{"formula": "Ca3V17O20", "sg": "R-3m", "xc": "r²SCAN+U", "bulk elastic modulus [GPa]": 172}
{"formula": "Ti4C3Se", "sg": "R-3m", "xc": "the RPA on the rivals' mixture (on r²SCAN's orbitals)", "energy relative to the competing phase assemblage in the random-phase approximation [meV per atom]": 62}
{"formula": "YNi", "sg": "Cmcm", "xc": "DFT (r2SCAN)", "Fermi velocity (RMS average) [10⁵ m/s]": 4.44, "plasma energy along the a direction [eV]": 4.39, "plasma energy along the b direction [eV]": 3.24, "intraband plasma frequency for c-axis polarisation [eV]": 5.22}
{"formula": "AlNb3(PO4)6", "sg": "R3", "xc": "DFT (r2SCAN)", "high-frequency dielectric constant ε∞ (r2SCAN)": 3.23}
{"formula": "V2O3", "sg": "C2/c", "xc": "r²SCAN+U", "remark": "the magnetic order is undecided", "largest atomic magnetic moment [Bohr magnetons]": 1.46, "magnetization [T]": 0.00, "expt.": "ordered moment 1.2 μB (monoclinic, for V, antiferromagnetic phase)"}
{"formula": "LiGaGe2N4", "sg": "I-4", "xc": "DFT (r2SCAN)", "high-frequency dielectric constant ε∞ (r2SCAN)": 5.05}
{"formula": "KSc4As2Te3", "sg": "P63/mmc", "xc": "DFT (r2SCAN)", "magnetic moment [Bohr magnetons per atom]": 0.00}
{"formula": "CuScS2", "sg": "P3m1", "case": "(01-12) slab", "xc": "DFT (r2SCAN)", "surface energy γ [J m-2]": 0.55}
{"formula": "TlAgThS3", "sg": "Cmcm", "xc": "DFT (r2SCAN)", "G-modulus [GPa]": 17, "Young's modulus [GPa]": 44}
{"formula": "BaFeSb2", "sg": "I4/mmm", "xc": "DFT (r2SCAN)", "theoretical band gap [eV]": 0.00}
{"formula": "W16Mo15Ru", "sg": "Cm", "xc": "DFT (r2SCAN)", "magnetic moment [Bohr magnetons per atom]": 0.00}
{"formula": "B2TeF6", "sg": "P31", "xc": "hybrid DFT (HSE06)", "theoretical smallest direct gap [eV]": 2.79}
{"formula": "YCo2Si2", "sg": "I4/mmm", "case": "elements: metals", "xc": "DFT (r2SCAN)", "lowest antisite pair formation energy [eV]": 2.77}
{"formula": "SrLaAlGeO6", "sg": "R3", "xc": "hybrid DFT (HSE06)", "theoretical smallest direct gap [eV]": 5.25, "theoretical SOC-corrected band gap [eV]": 5.25}
{"formula": "Cs2PdSi5S12", "sg": "I4/mcm", "xc": "DFT (r2SCAN)", "crystallographic density Dx [g/cm^3]": 2.30, "formation energy with respect to competing phases [meV per atom]": 2, "E_coh per atom [eV/atom]": 4.14}
{"formula": "Ni2PtGa3", "sg": "Cmmm", "case": "(001) slab, spin-paired calculation", "xc": "DFT (r2SCAN)", "work function [eV]": 4.50}
{"formula": "SeO2", "sg": "P212121", "xc": "r²SCAN+rVV10", "bulk elastic modulus [GPa]": 23}
{"formula": "MgZr2Cu2", "sg": "P4/mbm", "xc": "DFT (r2SCAN)", "formation energy [eV/atom]": -0.14}
{"formula": "CsPbF3", "sg": "R-3", "xc": "hybrid DFT (HSE06)", "theoretical band gap [eV]": 5.48}
{"formula": "CsLa2Y2Te5", "sg": "P63/mmc", "xc": "r²SCAN+rVV10", "crystallographic density Dx [g/cm^3]": 5.88, "formation energy with respect to competing phases [meV per atom]": 6, "E_coh per atom [eV/atom]": 4.76, "density of states at the Fermi level [per eV per atom]": 0.47}
{"formula": "NeSF6", "sg": "Cmcm", "xc": "r²SCAN+rVV10", "crystallographic density Dx [g/cm^3]": 2.64, "E_coh per atom [eV/atom]": 2.77}
{"formula": "Ba4AsSe3", "sg": "I4/mmm", "xc": "r²SCAN+rVV10", "average volume per atom [Å³/atom]": 36.3}
{"formula": "Ra2CeOsO6", "sg": "Fm-3m", "case": "(100) slab, on: cation", "xc": "DFT (r2SCAN)", "O adsorption energy at a metal or metalloid cation site [eV]": -0.39}
{"formula": "Rb3Mg3H2Br7", "sg": "Cmcm", "xc": "r²SCAN+rVV10", "G-modulus [GPa]": 9, "Young's modulus [GPa]": 23}
{"formula": "Ba7Hf4O15", "sg": "I4/mmm", "xc": "r²SCAN+rVV10", "formation energy [eV/atom]": -3.52}
{"formula": "Ca3Hf5C5O3", "sg": "R3m", "xc": "DFT (r2SCAN)", "crystallographic density Dx [g/cm^3]": 8.91, "formation energy with respect to competing phases [meV per atom]": 160, "E_coh per atom [eV/atom]": 7.02, "density of states at the Fermi level [per eV per atom]": 0.31}
{"formula": "NaCaPt6Au2B2", "sg": "P6/mmm", "case": "(10-12) surface", "xc": "DFT (r2SCAN)", "surface energy γ [J m-2]": 1.41}
{"formula": "Ba8V7O22", "sg": "C2/m", "xc": "r²SCAN+U", "bulk elastic modulus [GPa]": 96}
{"formula": "Bi2NiO6", "sg": "P42/mnm", "xc": "r²SCAN+U", "theoretical smallest direct gap [eV]": 0.15}
{"formula": "RaMo6O12", "sg": "I4/m", "xc": "hybrid DFT (HSE06)", "theoretical band gap [eV]": 1.47}
{"formula": "NiAu3Al8", "sg": "Pm-3m", "xc": "DFT (r2SCAN)", "average volume per atom [Å³/atom]": 17.3}
{"formula": "SrNb2Se4", "sg": "Pmmn", "xc": "hybrid DFT (HSE06)", "theoretical band gap [eV]": 1.07}